Simulation summary

At the PBE0 level, the Ta_Hf–Y_Hf pair in ferroelectric orthorhombic HfO2 (remark: some electrons of Ta_Hf–Y_Hf(-4) may be the host's own; some electrons of Ta_Hf–Y_Hf(-5) may be the host's own; Ta_Hf–Y_Hf(-5) may not be converged) shows a (4−/5−) transition level above the valence band of 6.07 eV.
At the r²SCAN level, Sr3FeRhO7 (I4mm) shows a calculated bandgap of 0.00 eV.
At the r2SCAN with HSE06 band edges level, Cr vacancy in AgBiCr2O8 (I-4) (site 2d at 0 0.5 0.75, in equilibrium with the phases into which the crystal would decompose) (remark: By its imaginary polar vibration the perfect crystal would distort at 0 K, and these numbers are for the undistorted form) shows a charge-state -5 formation energy (EF at the VB maximum) of 12.00 eV and a charge-state -6 formation energy (EF at the VB maximum) of 13.13 eV.
At the r2SCAN+rVV10 level, the CrTe3(100) surface (P21/c, monoclinic) (top layer Te, then 2 Te, from the bulk band edges) shows a conduction band minimum below the vacuum level of 4.75 eV.
According to HSE06, the Mg3CdS4(211) surface (P-43m, cubic) (top layer half a plane of Mg2S2, then MgCdS2, from the bulk band edges) has a conduction band minimum below the vacuum level of 3.33 eV.
At the r²SCAN level, the Ag2PdIrF8(110) surface (P-1, triclinic) (top layer F, then F, F and AgF, from the bulk band edges) shows a conduction band minimum below the vacuum level of 6.40 eV.
At the r²SCAN level, a neutral Pd vacancy in PdGa (P213) (Pd-rich) shows an unrelaxed defect formation energy of 1.88 eV and a variation of the total magnetic moment of 0.0 Bohr magnetons.
At the r2SCAN+rVV10 with HSE06 band edges level, interstitial H in Bi2Se3 (C2/m) (in the growth that favours it most) shows a charge-state +1 formation energy (EF at the VB maximum) of 0.40 eV, a charge-state 0 formation energy (EF at the VB maximum) of 1.24 eV and a charge-state -1 formation energy (EF at the VB maximum) of 2.42 eV.